Relaxed structures from a DFT study of interstitial H at the 1/2⟨110⟩ 60° dislocation in Pt (Fm-3m)

They can include metastable forms and reference structures, such as a clean host or a free molecule. Learned potentials proposed many of the starting structures, and made any amorphous part.

The defect in the dipole's cell (HPt630), relaxed in PBEsol with the first 420 atoms held:
631
Lattice="42.2779 0 -0.6929 1.1936 27.1104 0.6847 0 0 8.3149" pbc="T T T"
Pt 40.86 10.074 -0.264
Pt 42.398 12.442 -0.335
Pt 39.259 14.587 -0.259
Pt 14.929 1.365 -0.198
Pt 28.166 5.28 -0.194
Pt 23.306 5.441 -0.23
Pt 25.012 7.633 -0.173
Pt 39.349 7.726 -0.17
Pt 36.134 9.88 -0.16
Pt 37.696 12.225 -0.211
Pt 41.211 3.319 -0.053
Pt 33.006 5.25 -0.098
Pt 37.839 5.403 -0.083
Pt 29.799 7.508 -0.136
Pt 34.577 7.553 -0.115
Pt 31.403 9.778 -0.118
Pt 26.667 9.852 -0.117
Pt 39.685 1.034 0.012
Pt 36.293 3.096 -0.031
Pt 6.497 8.136 0.16
Pt 3.283 10.302 0.276
Pt 1.832 7.935 0.397
Pt 19.376 26.111 0.375
Pt 3.902 3.552 0.641
Pt 0.425 5.613 0.55
Pt 2.385 1.282 0.67
Pt 5.384 5.79 0.67
Pt 7.409 1.505 0.841
Pt 42.799 23.824 0.782
Pt 41.306 21.53 0.872
Pt 17.409 1.259 1.143
Pt 40.049 12.33 1.115
Pt 41.607 14.702 1.062
Pt 12.444 1.446 1.191
Pt 19.124 3.394 1.151
Pt 9.064 3.68 1.159
Pt 30.59 5.237 1.244
Pt 25.738 5.352 1.16
Pt 20.866 5.542 1.173
Pt 15.929 5.752 1.247
Pt 27.405 7.556 1.227
Pt 22.625 7.728 1.214
Pt 41.734 7.829 1.162
Pt 38.498 9.97 1.181
Pt 14.135 3.605 1.255
Pt 35.419 5.313 1.308
Pt 40.266 5.507 1.277
Pt 10.762 5.854 1.346
Pt 32.19 7.507 1.269
Pt 36.963 7.631 1.253
Pt 17.899 7.949 1.26
Pt 13.284 8.148 1.343
Pt 29.034 9.793 1.27
Pt 33.769 9.811 1.255
Pt 24.306 9.941 1.27
Pt 19.616 10.17 1.302
Pt 37.2 0.908 1.405
Pt 42.171 1.156 1.377
Pt 38.747 3.204 1.353
Pt 8.763 8.133 1.436
Pt 14.958 10.408 1.369
Pt 21.236 12.392 1.36
Pt 16.558 12.638 1.411
Pt 2.049 26.11 1.411
Pt 7.009 26.345 1.436
Pt 10.299 10.499 1.458
Pt 11.866 12.784 1.473
Pt 18.149 14.861 1.467
Pt 13.451 15.044 1.499
Pt 8.742 15.061 1.545
Pt 15.062 17.283 1.539
Pt 10.327 17.362 1.539
Pt 7.154 19.589 1.536
Pt 3.893 21.74 1.505
Pt 8.726 21.892 1.52
Pt 5.439 24.047 1.453
Pt 5.625 10.413 1.583
Pt 7.17 12.741 1.56
Pt 4.032 14.919 1.631
Pt 5.595 17.263 1.58
Pt 2.381 19.417 1.591
Pt 16.719 19.502 1.596
Pt 11.931 19.631 1.558
Pt 13.566 21.857 1.617
Pt 10.327 24.161 1.561
Pt 4.186 8.041 1.68
Pt 0.937 10.184 1.742
Pt 2.468 12.557 1.679
Pt 0.869 17.07 1.684
Pt 15.229 24.049 1.711
Pt 11.971 26.372 1.709
Pt 16.908 26.219 1.792
Pt 2.878 5.714 1.933
Pt 1.406 3.435 2.005
Pt 4.893 1.414 2.082
Pt 41.839 25.987 2.124
Pt 6.46 3.672 2.175
Pt 40.326 23.708 2.189
Pt 42.273 19.314 2.337
Pt 42.398 12.442 2.437
Pt 40.791 16.959 2.449
Pt 9.943 1.492 2.474
Pt 21.594 3.28 2.498
Pt 23.306 5.441 2.541
Pt 40.859 10.074 2.507
Pt 39.259 14.587 2.513
Pt 14.929 1.365 2.573
Pt 16.637 3.508 2.587
Pt 28.166 5.28 2.577
Pt 18.411 5.65 2.59
Pt 8.079 5.824 2.644
Pt 29.799 7.508 2.636
Pt 25.012 7.633 2.599
Pt 39.349 7.726 2.602
Pt 20.252 7.835 2.617
Pt 36.134 9.88 2.612
Pt 37.696 12.225 2.561
Pt 36.293 3.096 2.741
Pt 41.211 3.319 2.719
Pt 11.615 3.668 2.662
Pt 33.006 5.25 2.674
Pt 37.839 5.403 2.688
Pt 13.394 5.828 2.683
Pt 34.577 7.553 2.657
Pt 15.576 8.061 2.684
Pt 31.403 9.778 2.654
Pt 26.667 9.852 2.654
Pt 21.955 10.049 2.667
Pt 17.285 10.295 2.717
Pt 39.685 1.034 2.783
Pt 11.017 8.177 2.773
Pt 12.629 10.482 2.798
Pt 18.898 12.518 2.77
Pt 14.214 12.732 2.826
Pt 2.986 23.939 2.84
Pt 4.534 26.236 2.789
Pt 6.497 8.136 2.932
Pt 7.97 10.47 2.898
Pt 9.519 12.784 2.899
Pt 15.803 14.967 2.87
Pt 11.096 15.078 2.904
Pt 17.423 17.193 2.923
Pt 7.96 17.331 2.938
Pt 12.695 17.344 2.923
Pt 4.767 19.512 2.939
Pt 9.541 19.634 2.925
Pt 1.466 21.637 2.916
Pt 6.312 21.83 2.886
Pt 11.142 21.902 2.95
Pt 7.883 24.131 2.87
Pt 9.486 26.403 2.935
Pt 3.283 10.302 3.048
Pt 4.817 12.664 3.001
Pt 6.387 15.004 2.968
Pt 3.231 17.173 3.01
Pt 14.325 19.58 2.967
Pt 15.994 21.783 3.035
Pt 12.779 24.121 3.044
Pt 1.679 14.814 3.077
Pt 17.681 23.958 3.103
Pt 19.376 26.111 3.147
Pt 1.832 7.935 3.169
Pt 14.443 26.308 3.173
Pt 0.425 5.613 3.322
Pt 2.385 1.282 3.441
Pt 3.902 3.552 3.412
Pt 5.385 5.79 3.442
Pt 7.409 1.505 3.613
Pt 41.306 21.53 3.643
Pt 42.799 23.824 3.553
Pt 41.607 14.702 3.833
Pt 17.409 1.259 3.915
Pt 19.124 3.394 3.923
Pt 9.064 3.68 3.931
Pt 25.738 5.352 3.931
Pt 20.866 5.543 3.944
Pt 41.734 7.829 3.933
Pt 40.049 12.33 3.886
Pt 12.444 1.446 3.963
Pt 14.135 3.605 4.027
Pt 30.59 5.237 4.016
Pt 40.266 5.507 4.048
Pt 15.929 5.752 4.018
Pt 32.19 7.507 4.04
Pt 27.405 7.556 3.998
Pt 36.963 7.631 4.025
Pt 22.625 7.728 3.986
Pt 17.9 7.949 4.032
Pt 29.034 9.793 4.042
Pt 33.769 9.811 4.026
Pt 24.306 9.941 4.042
Pt 38.498 9.97 3.953
Pt 42.171 1.156 4.149
Pt 38.747 3.204 4.125
Pt 35.419 5.313 4.079
Pt 10.763 5.854 4.118
Pt 13.284 8.148 4.114
Pt 19.616 10.17 4.074
Pt 14.958 10.408 4.14
Pt 21.236 12.392 4.132
Pt 37.2 0.908 4.177
Pt 8.763 8.133 4.208
Pt 10.299 10.499 4.23
Pt 16.558 12.638 4.183
Pt 11.866 12.784 4.245
Pt 18.149 14.861 4.239
Pt 5.439 24.047 4.225
Pt 2.049 26.11 4.182
Pt 7.009 26.345 4.208
Pt 7.17 12.741 4.331
Pt 13.451 15.044 4.271
Pt 8.742 15.061 4.316
Pt 15.062 17.283 4.311
Pt 10.327 17.362 4.311
Pt 7.153 19.589 4.308
Pt 11.931 19.631 4.33
Pt 3.893 21.74 4.277
Pt 8.726 21.892 4.292
Pt 10.327 24.161 4.332
Pt 5.625 10.413 4.355
Pt 2.468 12.557 4.45
Pt 4.032 14.919 4.403
Pt 5.595 17.263 4.352
Pt 2.381 19.417 4.362
Pt 16.719 19.502 4.367
Pt 13.566 21.857 4.389
Pt 4.186 8.041 4.452
Pt 0.937 10.184 4.514
Pt 0.869 17.07 4.456
Pt 15.229 24.049 4.482
Pt 11.971 26.372 4.48
Pt 16.908 26.219 4.564
Pt 2.878 5.714 4.705
Pt 1.406 3.435 4.777
Pt 4.894 1.414 4.854
Pt 6.46 3.672 4.947
Pt 41.839 25.987 4.895
Pt 40.325 23.708 4.96
Pt 42.273 19.314 5.109
Pt 9.943 1.492 5.246
Pt 42.398 12.442 5.208
Pt 40.791 16.959 5.22
Pt 14.929 1.365 5.345
Pt 21.594 3.28 5.27
Pt 28.166 5.28 5.349
Pt 23.306 5.441 5.313
Pt 40.859 10.074 5.279
Pt 37.696 12.225 5.332
Pt 39.259 14.587 5.284
Pt 16.638 3.508 5.359
Pt 11.615 3.668 5.433
Pt 33.006 5.25 5.445
Pt 18.412 5.65 5.362
Pt 8.079 5.824 5.416
Pt 29.799 7.508 5.408
Pt 25.012 7.633 5.37
Pt 34.577 7.553 5.428
Pt 39.349 7.726 5.373
Pt 20.252 7.835 5.389
Pt 31.403 9.778 5.425
Pt 26.667 9.852 5.426
Pt 36.134 9.88 5.384
Pt 21.955 10.049 5.439
Pt 36.293 3.096 5.513
Pt 41.211 3.319 5.491
Pt 37.839 5.403 5.46
Pt 13.394 5.828 5.455
Pt 15.576 8.061 5.456
Pt 11.017 8.177 5.545
Pt 17.285 10.295 5.489
Pt 18.898 12.518 5.542
Pt 39.685 1.034 5.555
Pt 12.629 10.482 5.569
Pt 14.214 12.732 5.597
Pt 15.803 14.967 5.641
Pt 2.986 23.939 5.612
Pt 7.883 24.131 5.642
Pt 4.534 26.236 5.56
Pt 6.497 8.136 5.703
Pt 7.97 10.47 5.67
Pt 9.519 12.784 5.67
Pt 6.387 15.004 5.739
Pt 11.096 15.078 5.675
Pt 17.423 17.193 5.695
Pt 7.96 17.331 5.71
Pt 12.695 17.344 5.695
Pt 4.767 19.512 5.711
Pt 9.541 19.634 5.697
Pt 14.325 19.58 5.739
Pt 1.465 21.637 5.688
Pt 6.312 21.83 5.658
Pt 11.142 21.902 5.722
Pt 9.486 26.403 5.706
Pt 3.283 10.302 5.819
Pt 4.817 12.664 5.772
Pt 1.679 14.814 5.848
Pt 3.231 17.173 5.782
Pt 15.994 21.783 5.807
Pt 12.779 24.121 5.815
Pt 1.832 7.935 5.94
Pt 17.68 23.958 5.875
Pt 19.376 26.111 5.919
Pt 14.443 26.308 5.944
Pt 0.425 5.613 6.093
Pt 2.385 1.282 6.213
Pt 3.902 3.552 6.184
Pt 5.385 5.79 6.213
Pt 42.799 23.824 6.325
Pt 7.409 1.505 6.384
Pt 41.306 21.53 6.415
Pt 41.607 14.702 6.605
Pt 17.409 1.259 6.687
Pt 12.444 1.446 6.735
Pt 19.124 3.394 6.695
Pt 9.064 3.68 6.702
Pt 25.738 5.352 6.703
Pt 20.866 5.543 6.716
Pt 41.734 7.829 6.705
Pt 38.498 9.97 6.725
Pt 40.049 12.33 6.658
Pt 14.135 3.605 6.798
Pt 30.59 5.237 6.788
Pt 40.266 5.507 6.82
Pt 15.929 5.752 6.79
Pt 32.19 7.507 6.812
Pt 27.405 7.556 6.77
Pt 36.963 7.631 6.797
Pt 22.625 7.728 6.758
Pt 17.9 7.949 6.803
Pt 29.034 9.793 6.814
Pt 33.769 9.811 6.798
Pt 24.306 9.941 6.814
Pt 19.616 10.17 6.846
Pt 37.2 0.908 6.948
Pt 42.171 1.156 6.921
Pt 38.747 3.204 6.897
Pt 35.419 5.313 6.851
Pt 10.762 5.854 6.889
Pt 13.284 8.148 6.886
Pt 14.958 10.408 6.912
Pt 21.236 12.392 6.904
Pt 8.763 8.133 6.98
Pt 10.299 10.499 7.002
Pt 16.558 12.638 6.954
Pt 11.866 12.784 7.017
Pt 18.149 14.861 7.011
Pt 13.451 15.044 7.042
Pt 3.893 21.74 7.048
Pt 5.439 24.047 6.996
Pt 2.049 26.11 6.954
Pt 7.009 26.345 6.979
Pt 5.625 10.413 7.126
Pt 7.17 12.741 7.103
Pt 8.742 15.061 7.088
Pt 5.595 17.263 7.123
Pt 15.062 17.283 7.083
Pt 10.327 17.362 7.083
Pt 2.381 19.417 7.134
Pt 16.719 19.502 7.139
Pt 7.153 19.589 7.08
Pt 11.931 19.631 7.101
Pt 8.726 21.892 7.063
Pt 10.327 24.161 7.104
Pt 4.186 8.041 7.224
Pt 2.468 12.557 7.222
Pt 4.032 14.919 7.174
Pt 0.869 17.07 7.227
Pt 13.566 21.857 7.16
Pt 0.937 10.184 7.286
Pt 15.229 24.049 7.254
Pt 16.908 26.219 7.336
Pt 11.971 26.372 7.252
Pt 1.406 3.435 7.549
Pt 2.878 5.714 7.477
Pt 4.893 1.414 7.625
Pt 6.46 3.672 7.718
Pt 40.325 23.708 7.732
Pt 41.839 25.987 7.667
Pt 42.273 19.314 7.88
Pt 9.943 1.492 8.018
Pt 21.594 3.28 8.042
Pt 40.791 16.959 7.992
Pt 16.637 3.508 8.131
Pt 18.411 5.65 8.134
Pt 11.615 3.668 8.205
Pt 8.079 5.824 8.187
Pt 13.393 5.828 8.227
Pt 20.252 7.835 8.16
Pt 15.576 8.061 8.227
Pt 21.955 10.049 8.211
Pt 11.017 8.177 8.317
Pt 17.285 10.295 8.261
Pt 12.629 10.482 8.341
Pt 18.898 12.518 8.314
Pt 4.533 26.236 8.332
Pt 7.97 10.47 8.442
Pt 14.214 12.732 8.369
Pt 9.519 12.784 8.442
Pt 15.803 14.967 8.413
Pt 11.096 15.078 8.447
Pt 6.312 21.83 8.429
Pt 2.986 23.939 8.384
Pt 7.883 24.131 8.414
Pt 4.817 12.664 8.544
Pt 6.387 15.004 8.511
Pt 17.423 17.193 8.467
Pt 7.96 17.331 8.482
Pt 12.695 17.344 8.467
Pt 4.767 19.512 8.483
Pt 9.541 19.634 8.468
Pt 14.325 19.58 8.511
Pt 1.465 21.637 8.46
Pt 11.142 21.902 8.493
Pt 9.485 26.403 8.478
Pt 1.679 14.814 8.62
Pt 3.231 17.173 8.554
Pt 15.994 21.783 8.578
Pt 17.68 23.958 8.647
Pt 12.779 24.121 8.587
Pt 14.443 26.308 8.716
Pt 24.83 0.917 -0.366
Pt 29.765 0.757 -0.272
Pt 19.886 1.141 -0.294
Pt 26.508 3.085 -0.282
Pt 31.404 2.979 -0.135
Pt 28.278 12.091 -0.078
Pt 32.986 12.08 -0.124
Pt 29.862 14.351 -0.053
Pt 34.558 14.401 -0.139
Pt 34.729 0.81 -0.013
Pt 23.577 12.271 -0.046
Pt 25.168 14.493 0.009
Pt 31.426 16.64 -0.038
Pt 32.96 18.999 -0.023
Pt 20.49 14.739 0.06
Pt 26.763 16.717 0.051
Pt 22.11 16.96 0.118
Pt 28.423 18.961 0.08
H 29.471 21.268 0.117
Pt 31.229 21.289 0.092
Pt 23.817 19.182 0.161
Pt 19.1 19.404 0.207
Pt 25.761 21.382 0.178
Pt 20.857 21.591 0.25
Pt 27.59 23.534 0.173
Pt 29.3 25.673 0.244
Pt 32.751 23.493 0.305
Pt 22.606 23.744 0.271
Pt 24.326 25.88 0.279
Pt 34.353 25.661 0.592
Pt 36.369 21.35 0.759
Pt 37.844 23.597 0.781
Pt 39.356 25.866 0.753
Pt 27.297 0.821 1.032
Pt 22.36 1.025 1.047
Pt 39.898 19.206 1.021
Pt 24.055 3.176 1.093
Pt 38.444 16.841 1.142
Pt 28.955 3.013 1.158
Pt 35.341 12.139 1.225
Pt 36.91 14.479 1.191
Pt 32.248 0.743 1.266
Pt 33.847 3.015 1.325
Pt 30.632 12.06 1.289
Pt 25.924 12.165 1.324
Pt 32.209 14.356 1.292
Pt 33.758 16.671 1.293
Pt 35.228 19.005 1.253
Pt 27.513 14.398 1.366
Pt 22.829 14.613 1.422
Pt 29.096 16.647 1.395
Pt 30.696 18.965 1.415
Pt 24.439 16.837 1.475
Pt 19.772 17.081 1.525
Pt 26.139 19.072 1.511
Pt 28.276 21.305 1.543
Pt 30.137 23.454 1.547
Pt 21.469 19.296 1.576
Pt 33.722 21.321 1.614
Pt 23.301 21.486 1.605
Pt 25.088 23.631 1.608
Pt 26.808 25.772 1.626
Pt 18.423 21.693 1.653
Pt 20.137 23.855 1.695
Pt 31.802 25.642 1.743
Pt 21.847 25.997 1.715
Pt 35.299 23.488 2.029
Pt 36.848 25.739 2.113
Pt 38.856 21.427 2.261
Pt 24.829 0.917 2.406
Pt 29.763 0.757 2.5
Pt 19.885 1.141 2.478
Pt 26.508 3.083 2.491
Pt 37.542 19.1 2.504
Pt 31.403 2.979 2.637
Pt 32.986 12.081 2.648
Pt 34.558 14.401 2.632
Pt 36.102 16.73 2.607
Pt 28.278 12.091 2.694
Pt 23.577 12.271 2.726
Pt 29.862 14.35 2.718
Pt 31.428 16.64 2.733
Pt 34.72 0.801 2.759
Pt 25.169 14.495 2.781
Pt 20.49 14.739 2.832
Pt 26.766 16.723 2.823
Pt 32.952 19.009 2.752
Pt 22.11 16.96 2.889
Pt 28.435 18.977 2.854
Pt 23.818 19.183 2.933
Pt 31.011 21.28 2.864
Pt 27.582 23.533 2.95
Pt 19.099 19.404 2.978
Pt 25.764 21.383 2.954
Pt 20.853 21.591 3.02
Pt 22.6 23.744 3.042
Pt 29.291 25.676 3.015
Pt 32.682 23.455 3.073
Pt 24.323 25.88 3.05
Pt 34.321 25.641 3.364
Pt 36.351 21.35 3.529
Pt 39.349 25.864 3.524
Pt 37.833 23.593 3.552
Pt 27.295 0.817 3.805
Pt 22.359 1.024 3.818
Pt 39.898 19.206 3.791
Pt 28.955 3.012 3.93
Pt 24.055 3.176 3.865
Pt 38.444 16.841 3.913
Pt 32.24 0.736 4.038
Pt 35.341 12.139 3.996
Pt 36.91 14.48 3.962
Pt 35.224 19.005 4.025
Pt 33.846 3.012 4.096
Pt 30.632 12.06 4.061
Pt 25.925 12.166 4.095
Pt 27.513 14.4 4.138
Pt 32.209 14.357 4.064
Pt 33.757 16.672 4.064
Pt 22.829 14.613 4.193
Pt 29.098 16.648 4.166
Pt 24.44 16.837 4.246
Pt 30.699 18.958 4.192
Pt 19.771 17.081 4.297
Pt 26.141 19.072 4.281
Pt 21.466 19.294 4.347
Pt 28.311 21.302 4.286
Pt 30.107 23.447 4.319
Pt 33.681 21.318 4.377
Pt 23.288 21.483 4.374
Pt 18.421 21.692 4.425
Pt 25.075 23.63 4.379
Pt 26.799 25.772 4.397
Pt 20.134 23.854 4.467
Pt 31.782 25.632 4.516
Pt 21.846 25.997 4.487
Pt 35.282 23.477 4.8
Pt 36.838 25.734 4.881
Pt 38.86 21.427 5.028
Pt 24.829 0.916 5.177
Pt 19.885 1.141 5.25
Pt 29.76 0.754 5.273
Pt 26.508 3.083 5.261
Pt 37.544 19.097 5.272
Pt 31.402 2.977 5.408
Pt 32.986 12.081 5.419
Pt 34.557 14.402 5.404
Pt 36.102 16.73 5.378
Pt 34.72 0.801 5.529
Pt 28.278 12.091 5.466
Pt 23.577 12.271 5.498
Pt 29.862 14.351 5.49
Pt 31.428 16.639 5.505
Pt 32.951 19.007 5.529
Pt 25.168 14.494 5.552
Pt 20.49 14.739 5.604
Pt 26.766 16.723 5.595
Pt 28.435 18.976 5.619
Pt 30.996 21.276 5.625
Pt 22.11 16.96 5.661
Pt 23.817 19.183 5.704
Pt 25.753 21.381 5.714
Pt 27.576 23.53 5.712
Pt 19.099 19.404 5.75
Pt 20.852 21.59 5.794
Pt 32.68 23.448 5.848
Pt 22.6 23.743 5.815
Pt 29.286 25.671 5.791
Pt 24.322 25.879 5.823
Pt 34.323 25.639 6.133
Pt 36.385 21.349 6.299
Pt 37.845 23.599 6.32
Pt 39.353 25.866 6.293
Pt 27.295 0.82 6.577
Pt 22.36 1.025 6.59
Pt 24.055 3.176 6.636
Pt 39.898 19.206 6.563
Pt 28.955 3.012 6.701
Pt 36.91 14.479 6.734
Pt 38.444 16.84 6.685
Pt 32.245 0.739 6.808
Pt 30.632 12.06 6.832
Pt 35.341 12.139 6.768
Pt 32.21 14.356 6.836
Pt 33.758 16.672 6.836
Pt 35.232 19.004 6.792
Pt 33.846 3.013 6.866
Pt 25.925 12.165 6.867
Pt 27.513 14.399 6.909
Pt 29.097 16.648 6.937
Pt 22.829 14.613 6.965
Pt 24.439 16.837 7.017
Pt 30.694 18.965 6.969
Pt 28.262 21.297 7.03
Pt 19.771 17.081 7.068
Pt 26.139 19.072 7.052
Pt 21.468 19.295 7.119
Pt 33.761 21.324 7.135
Pt 23.298 21.485 7.147
Pt 30.129 23.443 7.092
Pt 18.422 21.693 7.197
Pt 25.085 23.63 7.151
Pt 20.136 23.855 7.239
Pt 26.805 25.771 7.168
Pt 31.796 25.634 7.287
Pt 21.847 25.997 7.259
Pt 35.322 23.494 7.567
Pt 36.857 25.744 7.653
Pt 38.861 21.426 7.804
Pt 37.544 19.097 8.047
Pt 36.102 16.73 8.15
